First-principles data

Calculations on Ta4NiP (space group P4/mcc) with r2SCAN+rVV10 yield an atomic volume of 15 Å³ per atom.

With PBE, we obtain for TlTaCl6 (space group R-3) an atomic volume of 34 Å³ per atom.